First-principles data

Ir(CH3C(O)CC(CH3)O)(CO)2/Ir(211) adsorption system by r2SCAN+rVV10//rev-vdW-DF2 (remark: the same calculation in rev-vdW-DF2 missed its lab check; some starts fell apart, so it may be short-lived) => energy of formation from Ir(s), CH4(g), H2O(g) and H2(g) 6.34 eV
individual Fe atom on the (111) surface of Ag by r2SCAN+rVV10 => shortest distance to an Ag atom at the transition state of the lowest-barrier hop 2.53 Å, height above the topmost atom of the clean surface at the saddle point of the lowest-barrier hop 1.89 Å, QTAIM (Bader) charge at the saddle point of the lowest-barrier hop 0.35 e, absolute value of the Hirshfeld-projected spin moment on the adatom, easiest-hop TS 3.40 Bohr magnetons
amorphous InGaZnO4 (a-InGaZnO4), Ga atom (bonded to 5 O at 1.83 to 2.09 Å), quenched, defect-free, sample ID 8 by r2SCAN (remark: such values missed their lab check; a learned potential made the glass) => ⁷¹Ga quadrupolar coupling constant C_Q -11.5 MHz, quadrupole asymmetry parameter η 0.26
Hf0.5Zr0.5O2, tetragonal, S.G. P42/nmc, N on 3.12% of anion sites, compensating O vacancies on 1.56% of O sites, fully relaxed Hf16Zr16O61N2 supercell, one special quasi-random structure by PBEsol (remark: not checked against measurements) => mean optical dielectric constant 5.48
Si, Li on a lattice site (LiSi), -1 charge state with 2 unpaired e⁻ by r2SCAN (remark: rough, as its electronic state depends on the k-points; rough, as an atom is too loosely held to be harmonic) => spring constant for stretching between lithium and the closest silicon atom 4.6 eV/Å², Li–Si stretching force constant for the 2nd to 4th nearest Si atoms 2.6 eV/Å²
gas-phase dissociative ionization e⁻ + SiCl2(OiPr) → SiCl(OiPr) + Cl⁺ + 2 e⁻ by B2GP-PLYP-D3(BJ)//ωB97X-D3(BJ) (remark: not checked against measurements) => minimum energy thermochemically required for the reaction at 0 K 15.58 eV
decomposition of surface-bound W(OH)F4 to surface-bound WOF4 and hydrogen adatom on W(110) by optB88-vdW//rev-vdW-DF2 (remark: the same calculation in rev-vdW-DF2 missed its lab check) => E_a from the adsorbed reactant 0.73 eV
isolated Cl⁰–Sr⁰ atom pair, lowest-energy state found, with respect to the isolated atoms by scalar-relativistic r2SCAN (remark: not checked against measurements) => pair potential V(r) at r = 0.5 Å 1237.7 eV, pair potential V(r) at r = 0.6 Å 707.3 eV, pair potential V(r) at r = 0.7 Å 442.8 eV, pair potential V(r) at r = 0.8 Å 291.4 eV, pair potential V(r) at r = 0.9 Å 194.6 eV, pair potential V(r) at r = 1 Å 129.1 eV
breaking in water of the zirconium–oxygen bond of Zr(OH)3-OZr(OH)3, a cluster mimicking ZrO2, by NH2OH binding through its own oxygen, adduct-free direct pathway, 1 M etchant, 3 added explicit waters by ωB97M-V/C-PCM//B3LYP-D4 (remark: this method missed its lab check; includes the metal's uptake of water; the metal may hold too few waters; forms with a further bridge, which can be much lower, were left out) => Gibbs free energy of the reactant complex relative to the separated reactants at 25 °C -126.4 kJ/mol, Gibbs energy of the transition state relative to the separated reactants (Zr-O forms and Zr-O breaks, 25 °C) -57.9 kJ/mol, ΔG(separated reactants → product complex) at 25 °C -67.1 kJ/mol
lone Hf atom on a substrate-free h-BN monolayer with a four-atom hole left by taking out one B and its three nearest neighbours, adsorption configuration, supercell of 68 atoms excluding the adatom by HSE06+rVV10 on r2SCAN+rVV10 geometries => absolute HOMO level on the vacuum scale, atom side -4.06 eV, E_LUMO vs. vacuum level on the side with the atom -2.49 eV
α-Al2O3 (R-3c, no. 167), P-for-O substitution (PO), charge -1, C2 symmetry, atom: the defect's P, with 4 Al as neighbours by PBEsol at r2SCAN's lattice => largest wavenumber from the one-atom partial Hessian (rest of the lattice frozen) 632 1/cm
the reaction CH3N(CH2)CH3* + O* → CH3N(CH)CH3* + OH* on Ru(0001) by harmonic transition-state theory on r2SCAN+rVV10//rev-vdW-DF2 (remark: the same calculation in rev-vdW-DF2 missed its lab check on barriers) => log10 of the forward rate coefficient in s⁻¹ per surface site at 200 °C, for unit coverages of the reactants -2.2, log10 of the forward rate coefficient in s⁻¹ per surface site at 300 °C, for unit coverages of the reactants 0.5, log10 of the forward rate coefficient in s⁻¹ per surface site at 400 °C, for unit coverages of the reactants 2.4, log10 of the reverse rate coefficient in s⁻¹ per surface site at 300 °C, for unit coverages of the reacting species 4.6
neutral Cl loss channel in DEA to gaseous SiCl(NH3) leaving Si(NH3)⁻ as a loosely bound complex by r2SCAN-D4//ωB97X-D3(BJ) (remark: not checked against measurements) => minimum energy thermochemically required for the reaction at 0 K 3.66 eV
CH2(ads) → CH(ads) + H(ads) on Al-terminated γ-TiAl(110) by rev-vdW-DF2 (remark: this method missed its lab check) => E_a from the adsorbed reactant 0.46 eV
MoP (P-6m2), free-standing 0.8 nm thick (0001) film, 5 atomic layers, both faces Mo-terminated, with 5.5 Cl atoms/nm² adsorbed in an ordered layer on the top face, 300 K, current along [11-20] by RPBE on rescaled r2SCAN geometries (remark: not checked against measurements; the adsorbed atoms are so close that they probably repel and overlap; for the clean film: functionals differ widely on its moments) => ballistic conductance ratio G/G_clean (same crystallographic direction) 0.715
TiN (Fm-3m), (100) surface, unreconstructed by RPBE on rescaled PBEsol geometries (remark: not checked against measurements) => electron work function 2.78 eV; vs experiment: TiN (Fm-3m): work function = 3.75 eV
the reaction SiHCl2* → SiCl2* + H* on Ni/Si-terminated NiSi(111) by rev-vdW-DF2 (remark: this method missed its lab check) => E_a from the adsorbed reactant 0.32 eV
process e⁻ + SiF2(OSiH3) → SiF2 + SiH3O⁻ (dissociative attachment, gas phase) by B2GP-PLYP-D3(BJ)//ωB97X-D3(BJ) (remark: not checked against measurements) => minimum energy thermochemically required for the reaction at 0 K 0.54 eV
cyclo[C(CH2CH3)(SiI2)CHCHCHCH] on Si-terminated IrSi(011) (axes b < a < c) by rev-vdW-DF2 => longest Si-I bond length in the adsorbate 2.59 Å
bare RuAl(110), C atom (bonded to 3 H and N; one of 3 alike) of intact adsorbed AlH3(NMe3), coverage 1.00 per nm² by PBEsol ΔSCF on r2SCAN+rVV10 geometries (remark: not checked against measurements; partly dissociated, with a bond stretched by over 18%; the hole is probably overscreened in this small cell; a charge-transfer final state, so the main line may lie higher) => core-level C 1s binding-energy shift (relative to C bonded to 3 H and N in gaseous AlH3(NMe3), after adding the adsorbate-free surface's work function) -0.61 eV
Gd-Ta co-doped m-ZrO2 (P21/c), 12.5 cat% Gd and 12.5 cat% Ta, fully relaxed Zr24Gd4Ta4O64 supercell, one special quasi-random structure by r2SCAN+rVV10 => mean static dielectric constant at fixed strain 20.8, smallest principal static relative permittivity, strain-clamped 16.5, median principal value of the static relative permittivity tensor, constant strain 22.1, maximum principal value of the clamped static dielectric tensor (constant strain) 23.9
non-crystalline Ta2O5, reaction Ta-O + H2O → Ta-OH + H-O of one molecule with one Ta-O bond, one typical bond, r = 2.05 Å, θ(Ta–O–Ta) = 108°/124° to it, nearest neighbors of attacked Ta: 6 O, of leaving O: 3 Ta by rev-vdW-DF2 on r2SCAN+rVV10 geometries (remark: barely checked against measurements; a learned potential made the glass; other bonds change too; probably about 0.2 eV too low, to judge by coupled cluster on molecules; the search is unsure in glasses with a metal; the attacked bond doesn't fully break; a higher saddle may lie on the way) => transition-state energy relative to the gas-phase molecule and pristine glass 1.18 eV, ΔE‡ relative to the molecule's lowest minimum beside the bond 0.87 eV
one Re atom on free-standing pristine monolayer 1T-TiS2 by RPBE on r2SCAN+rVV10 geometries (remark: not checked against measurements; a trap on the path costs more to leave) => E_b for penetration through the sheet, from the landing site 0.65 eV
Pt (Fm-3m), Cd on Pt's site at the top of the slip by 1/6[11-2] on (111) by PBEsol on r2SCAN geometries (remark: not checked against measurements) => ΔE_seg (site adjacent to the fault plane, nearest position, negative = segregation favored) -0.106 eV